DFT results

Calculations on a substitutional Ag impurity at the In site (Ag_In) in bixbyite diindium trioxide (on the 24d site with 6 O neighbours at a mean 2.19 Å) with r²SCAN with HSE06 band edges (remark: such peaks were too low in GaN) yield an emission peak if radiative (electron capture at charge +1) of 0.71 eV.
Calculations on a substitutional Cu impurity at the Zn site (Cu_Zn) in zinc monoxide (ZnO) with r²SCAN with HSE06 band edges (remark: such peaks were too low in GaN; this method missed its lab check on levels) yield an emission peak if radiative (electron capture at charge +1) of 1.23 eV.